Computed values

crystal, space group, system, theory, remark, result
RuRhTe4, P21/c, -, r2SCAN meta-GGA, -, shortest distance between two atoms 2.649 Å
Cs2Li2ThSe4, "C2/m, no. 12", "point defect Li_Se[0] (3-fold site), supercell of 27 atoms", DFT (PBEsol), "doubtful: the moment doesn't fit the electron count, so bands are partly filled on this k-mesh", net spin moment of the cell 0.759 μB; largest spin moment on one atom 0.102 μB